[MS2] tantalum vanadium nitride (TaVN) [Cm]: computed band gap = 0.00 eV
[r²SCAN+SOC] SrLa2 intermetallic [I4/mmm], (110) surface plane, d_slab = 13.2 Å (remark: doubtful): density of states N(E) averaged over approximately EF ± 0.2 eV = 1.399 states/eV per atom
[MEAM (force field)] Ag5Cu3 intermetallic [C2/m], (100) surface plane, d_slab = 9.0 Å: E_surf = 1.05 J/m2
[HSE12s] yttrium manganese nickel phosphide (Y2MnNi4P3) [P-4m2]: density of states N(E) averaged over approximately EF ± 0.4 eV = 0.349 states/eV per atom, spin polarization near the Fermi level = 2.47 %, largest local spin magnetic moment μ_spin = 4.305 μB